First-principles data

crystal	symmetry	method	k²_max (thickness-shear mode) [%]	maximum e_31,f [C/m²]	maximum harvesting FOM (e_31,f)²/(ε_0ε_r) [GPa]
Ba3Si6O9N4	No. 143	DFT (r2SCAN)	1.1	0.30	1.2